Task: estimate the GFN1-xTB (tight binding) result for MoTiS4 (P-6m2, no. 187) (under biaxial strain of -1% in the (0001) plane) (remark: doubtful: it relaxed to a cell whose proportions differ from the given one's by over 8%).
Answer: strain energy 1.805 meV atom⁻¹ and average in-plane stress (tensile positive) -1.890 GPa

Task: estimate the rVV10 result for C16H11IO (P1, no. 1).
Answer: volume per atom 10.8 Å^3/atom

Q: What does PBEsol give for Pd12Mn3Mo (P4/mmm, no. 123) (at 6 GPa)?
A: The density of electronic states g(E) within roughly 0.4 eV on either side of the Fermi level is 0.862 states/eV per atom, the spin polarization near E_F is 22.44 % and the highest spin moment of any atom is 3.736 μB.

Task: estimate the HSE06 result for Hf4N5 (C2/m, no. 12).
Answer: density of electronic states g(E) within roughly 0.2 eV on either side of the Fermi level 0.148 states/eV per atom

Q: What does vdW-DF2 give for CrCu2SiSe4 (Pmn21, no. 31) (under biaxial strain of +3.6% in the (100) plane)?
A: The calculated E_gap is 0.00 eV.

Q: What does r2SCAN+D3(BJ) give for C32H30O8S2 (P-1, no. 2) (at 1 GPa) (remark: doubtful)?
A: The hole effective mass (harmonic mean over directions) is 5.540 m₀.

Q: What does HSE06 give for Ir4Mg2SrSi4 (I-42m, no. 121) (-3% [100] uniaxial strain)?
A: The density of electronic states g(E) within roughly 0.4 eV on either side of the Fermi level is 0.320 states/eV per atom.

Q: What does HSE06 give for rocksaline MoMgN2 (+0.5% [11-20] uniaxial strain)?
A: The effective mass of electrons is 0.50 m₀.

Task: estimate the rVV10 result for Sn3PtSSe7 (Cm).
Answer: volume per atom 25.3 Å^3/atom

Task: estimate the SevenNet-0 (machine-learned potential) result for Nb2TiScSi2 (Ima2, no. 46) (remark: doubtful: it relaxed to a cell whose proportions differ from the given one's by over 8%; without LO-TO splitting).
Answer: maximum zone-center phonon frequency (no LO-TO splitting) 339 cm-1

Task: estimate the r2SCAN result for CoWZrSi2 (I-4m2, no. 119) (under biaxial strain of +1.5% in the (001) plane).
Answer: density of electronic states g(E) within roughly 0.2 eV on either side of the Fermi level 0.622 states/eV per atom, spin polarization near E_F -18.94 % and highest spin moment of any atom 1.433 μB

Task: estimate the HSE06 result for B5N3As2 (Cm, no. 8).
Answer: calculated E_gap 0.74 eV

Task: estimate the MACE-MPA-0 (machine-learned potential) result for Bi3Ca7O2 (I4/mmm, no. 139).
Answer: volume per atom 26.2 Å^3/atom

Task: estimate the HSE06+D3(BJ) result for C4N4O4Ge (P21/c, no. 14).
Answer: calculated E_g^dir 6.767 eV

Q: What does r2SCAN give for MnSeO5 (C2/c, no. 15)?
A: The volume per atom is 12.0 Å^3/atom.

Q: What does HSE06 give for SnPbTe2 (P-1, no. 2) (P-1 configuration)?
A: The calculated E_gap is 0.60 eV.